Simulation summary

Q: What does r2SCAN+SOC give for Ag2BeBr4 (space group I-42m)?
A: The spin splitting ΔE_VB is 7 meV, the spin-splitting parameter α of the valence band is 0.15 eV Å and the magnitude of the conduction-band spin splitting is 0.00 meV.

Q: What does DFT-r2SCAN give for Pd3GeBi2 (space group Cmc21)?
A: The absorption cross section per unit volume of a small sphere in water from 400 to 700 nm is 14 μm²/μm³ and the absorption cross section per unit volume of a small sphere in water from 700 to 1350 nm is 3.6 μm²/μm³.

Task: estimate the r2SCAN+rVV10 result for C14H14Cl2N2O4 (space group P-1).
Answer: average net Bader charge per C atom 0.43 e, average net Bader charge per H atom 0.14 e, average net Bader charge per O atom -1.21 e, average net Bader charge per N atom -1.32 e and average net Bader charge per Cl atom -0.26 e

Task: estimate the DFT-r2SCAN result for CaZnGa (space group Pnma).
Answer: bulk resistivity times mean free path along the axis where the product is largest 22.0 ×10⁻¹⁶ Ω m²

Q: What does r2SCAN+rVV10 give for TiTa2Se4S2 (space group P3m1)?
A: The site-projected magnetic moment of Ti is -0.04 Bohr magnetons.

Task: estimate the DFT-r2SCAN result for Sr5Si7 (space group P-62m).
Answer: wavelength of the reflectance dip 640 nm and reflectivity at the dip 34 %

Q: What does DFT-r2SCAN give for Dy2Fe2Si2C (space group C2/m)?
A: The C44 is 104 GPa, the C55 is 68.9 GPa, the C66 is 77.2 GPa, the C15 is 17.2 GPa, the C25 is 4.3 GPa and the C35 is -23.8 GPa.

Q: What does r2SCAN+rVV10 shifted to the HSE06 gap give for In2MoO4(TeO3)2 (space group P21/c)?
A: The long-wavelength refractive index is 2.17, the ε_∞ is 4.69, the index of refraction at 589 nm is 2.24, the birefringence Δn at long wavelengths is 0.150, the birefringence at a wavelength of 589 nm is 0.178 and the ν_d is 21.

Task: estimate the r2SCAN+U result for Cs2SrCo3F12 (space group C2/m).
Answer: net spin moment 0.17 μB per atom

Q: What does DFT-r2SCAN give for Nb4VMo (space group P-3m1)?
A: The Nb 4d orbital occupancy per atom is 4.3, the occupied Nb 4d band center relative to the Fermi level is -1.85 eV, the V 3d orbital occupancy per atom is 3.8, the occupied V 3d band center relative to the Fermi level is -1.37 eV, the Mo 4d orbital occupancy per atom is 5.3 and the occupied Mo 4d band center relative to the Fermi level is -1.92 eV.

Q: What does DFT-r2SCAN give for ErNiGa2 (space group Cmcm)?
A: The Re(ε) at 633 nm is -3.9 and the imaginary part of the relative permittivity at 633 nm is 25.

Task: estimate the r2SCAN+rVV10 shifted to the HSE06 gap result for KRuCl4 (space group P-1).
Answer: theoretical E_onset − E_g 0.04 eV, energy at which direct absorption first reaches 10 per micrometre 3.65 eV, linear absorption coefficient (direct transitions, 589 nm) 5.8 per μm and ideal solar cell efficiency for a 0.5 μm thick absorber with direct absorption only 18.2 %